Simulation summary

Q: What does LDA (VWN) give for trigonal HgPb2STe2 (space group P-3m1)?
A: The DOS within ~0.2 eV of E_F is 0.184 states/eV per atom.

Task: estimate the DFT (LDA) result for tetragonal Nb3CN2 (space group I4/mmm).
Answer: DOS within ~0.2 eV of E_F 0.433 states/eV per atom

Task: estimate the DFT-PBEsol result for LaYSeTe (space group R3m).
Answer: DOS within ~0.2 eV of E_F 0.474 states/eV per atom, average Fermi velocity 4.384 10⁵ m/s, isotropic shear modulus μ (Hill approximation) 30.49 GPa, Young's modulus (Voigt–Reuss–Hill average) 80.04 GPa, C11 108.7 GPa and C12 39.79 GPa

Task: estimate the HISS result for cubic intermetallic CaAg2La (space group Fm-3m).
Answer: DOS within ~0.2 eV of E_F 0.740 states/eV per atom and average Fermi velocity 5.206 10⁵ m/s

Task: estimate the BEEF-vdW result for Ni3C (space group R-3c).
Answer: DOS within ~0.2 eV of E_F 0.658 states/eV per atom

Q: What does r2SCAN-L give for trigonal Ti4CN3 (space group P-3m1)?
A: The DOS within ~0.2 eV of E_F is 0.354 states/eV per atom.

Q: What does PBEsol+SOC give for orthorhombic intermetallic Eu2Bi3 (space group Immm)?
A: The DOS within ~0.2 eV of E_F is 2.065 states/eV per atom, the largest single-site spin moment (m_max) is 6.509 μ_B and the largest magnitude of the atomic orbital moment μ_L is 0.369 μ_B.

Task: estimate the DFT-HSE06 result for Ta2Nb2CN (space group P-3m1).
Answer: DOS within ~0.2 eV of E_F 0.307 states/eV per atom, isotropic shear modulus μ (Hill approximation) 141.4 GPa, Young's modulus (Voigt–Reuss–Hill average) 361.4 GPa, C11 476.7 GPa, C12 157.2 GPa and C13 171.6 GPa

Q: What does SCAN+rVV10 give for orthorhombic BAlNP (space group Pmc2_1)?
A: The DOS within ~0.2 eV of E_F is 0.181 states/eV per atom.

Q: What does HISS give for tetragonal intermetallic ZrVSn (space group P4/nmm) (on the lattice of ZrTiSn)?
A: The DOS within ~0.2 eV of E_F is 0.450 states/eV per atom.

Q: What does DFT-PBEsol give for orthorhombic chromium iron boride (CrFeB2) (space group Amm2)?
A: The DOS within ~0.2 eV of E_F is 0.682 states/eV per atom, the average Fermi velocity is 2.620 10⁵ m/s, the spin polarization around the Fermi energy is -2.80 %, the isotropic shear modulus μ (Hill approximation) is 196.8 GPa, the Young's modulus (Voigt–Reuss–Hill average) is 482.8 GPa and the largest single-site spin moment (m_max) is 1.541 μ_B.

Task: estimate the DFT-r2SCAN result for TiMo3CN (space group Imm2).
Answer: DOS within ~0.2 eV of E_F 0.465 states/eV per atom, Drude plasma energy ħω_p averaged over directions 4.099 eV and orientationally averaged ρλ figure of merit 12.09 10⁻¹⁶ Ω m²

Q: What does WC give for tetragonal intermetallic Zr3PdZn2 (space group P4/mmm)?
A: The DOS within ~0.2 eV of E_F is 0.799 states/eV per atom.

Q: What does rMS-RPBEl give for tetragonal strontium silver copper silicide (SrAgCuSi2) (space group I-4m2)?
A: The DOS within ~0.2 eV of E_F is 0.309 states/eV per atom.

Q: What does DFT-HSE06 give for WAl5 (space group R32)?
A: The DOS within ~0.2 eV of E_F is 0.256 states/eV per atom.

Task: estimate the HISS+SOC result for tetragonal lanthanum copper zinc germanide (LaCuZnGe2) (space group I-4m2).
Answer: DOS within ~0.2 eV of E_F 0.248 states/eV per atom

Task: estimate the DFT-HSE06 result for hexagonal intermetallic ScPtAl (space group P-62m) (on the lattice of ScPtGa).
Answer: DOS within ~0.2 eV of E_F 0.539 states/eV per atom

Q: What does TM give for monoclinic Al3GaN3As (space group Cm)?
A: The DOS within ~0.2 eV of E_F is 0.090 states/eV per atom.

Q: What does DFT-r2SCAN give for triclinic intermetallic AgIn (space group P-1)?
A: The DOS within ~0.2 eV of E_F is 0.269 states/eV per atom.

Q: What does DFT-HSE06 give for tetragonal intermetallic TaPt (space group P4/nmm) (+3% biaxial strain in the (100) plane)?
A: The DOS within ~0.2 eV of E_F is 0.331 states/eV per atom, the average Fermi velocity is 7.499 10⁵ m/s, the strain-induced change in total energy is 20.06 meV atom⁻¹ and the ⟨σ_∥⟩ (tension positive) is 6.515 GPa.

Task: estimate the DFT-HSE06 result for tetragonal intermetallic Sr2Y (space group I4/mmm) (on the lattice of Sr2Ca) (remark: doubtful).
Answer: DOS within ~0.2 eV of E_F 1.450 states/eV per atom

Task: estimate the AM05 result for orthorhombic Mn3HgSTe3 (space group Amm2) (remark: not the ground state).
Answer: DOS within ~0.2 eV of E_F 0.221 states/eV per atom, spin polarization around the Fermi energy -5.75 % and largest single-site spin moment (m_max) 4.284 μ_B

Q: What does vdW-DF3-opt1 give for orthorhombic RhGeO4 (space group Cmmm) (+2% uniaxial strain along [010])?
A: The DOS within ~0.2 eV of E_F is 0.509 states/eV per atom, the strain-induced change in total energy is 6.294 meV atom⁻¹ and the σ_uniaxial (tensile > 0) is 9.650 GPa.

Task: estimate the AM05 result for tetragonal intermetallic Ca2AuAl7 (space group P-4m2) (remark: doubtful).
Answer: DOS within ~0.2 eV of E_F 0.199 states/eV per atom